Simulation summary

Formula; Case; Theory; Remark; Result
model SiOCH: methylated a-SiO2, 2.8 Si-CH3 nm⁻², 1.4 OH nm⁻²; "reaction O-H* + Ru(tmm)(CO)3 → O-Ru(CO)3(tmm·H)* (Ru(tmm)(CO)3 = tricarbonyl(trimethylenemethane)ruthenium) at a full inhibitor layer of butanoic acid (bound by nPrCOOH + OH* → C4H7O2* + H2O; 0.7 per nm²), 1.45 nm² of surface per supercell"; r²SCAN+rVV10; "one patch of a glass that a learned potential made; the slab may have a lower form"; "reacting H-C distance at the transition state 1.54 Å; reacting Ru-O distance at the transition state 2.37 Å; reacting O-H distance at the transition state 1.14 Å; reacting Ru-C distance at the transition state 3.25 Å"
amorphous Al2O3 with 7.2 OH/nm²; "reaction O-H* + Mo(PhEt)2 → O-Mo(PhEt)(PhEt·H)* (Mo(PhEt)2 = bis(ethylbenzene)molybdenum) at a full inhibitor layer of acetylacetone (enol) (bound by Hacac + OH* → C5H7O2* + H2O; 3.6 per nm²), 1.11 nm² of surface per supercell"; r²SCAN+rVV10; "one patch of a glass that a learned potential made; the slab has a lower form"; "reacting H-C distance at the transition state 1.49 Å; reacting Mo-O distance at the transition state 2.36 Å; reacting O-H distance at the transition state 1.23 Å; reacting Mo-C distance at the transition state 2.98 Å"